Computed values

BEEF-vdW on rev-vdW-DF2 geometries predicts that an ordered monolayer of the amine C18H39N (R-NH2 → RNH2*, R = octadecyl) on bare anatase TiO2(101) (5.17 molecules per nm², 2 per cell) (remark: not checked against measurements) has a reaction energy per molecule (from the uncoated surface and the gas, negative if favourable) of -1.91 eV.
optB88-vdW on rev-vdW-DF2 geometries predicts that an ordered monolayer of the carboxylic acid C5H10O2 (R-COOH → RCOO* + ½ H2, R = butyl) on bare Au(111) (3.92 molecules per nm², 2 per cell) (remark: not checked against measurements; without the herringbone reconstruction) has a reaction energy per molecule (from the uncoated surface and the gas, negative if favourable) of -0.23 eV.
r²SCAN+rVV10 on rev-vdW-DF2 geometries predicts that an ordered monolayer of the phosphonic acid C11H25O3P (R-PO(OH)2 → RPO3H* + ½ H2, R = undecyl) on clean Ru(0001) (2-molecule cell, 4.54 molecules/nm²) (remark: not checked against measurements) has a reaction energy per molecule (from the uncoated surface and the gas, negative if favourable) of -3.28 eV and a work function of the uncoated surface of 5.16 eV.
optB88-vdW on rev-vdW-DF2 geometries gives an ordered monolayer of the thiol C11H24S (R-SH → RS* + ½ H2, R = undecyl) on bare TiN(100) (3.2 molecules per nm², 2 per cell) (remark: not checked against measurements) a reaction energy per molecule (from the uncoated surface and the gas, negative if favourable) of -2.43 eV.